First-principles data

Q: What does PBEsol give for an O adatom on Cu(110) (remark: the same calculation in r2SCAN+rVV10 missed its lab check on barriers)?
A: The hopping diffusion barrier in the easiest direction is 0.151 eV and the hopping diffusion barrier in the second easiest direction is 0.373 eV.